First-principles data

compound; theory; shortest Mo-F distance (centre to ligand) [Å]; longest Mo-F distance (centre to ligand) [Å]; shortest Mo-O distance (centre to ligand) [Å]; longest Mo-O distance (centre to ligand) [Å]; intrinsic atomic orbital charge on the central Mo [e]; Bader charge on the central Mo [e]
gaseous MoF2(OH)3; PBE0-D3(BJ); 1.817; 1.917; 1.859; 1.872; 1.95; 2.71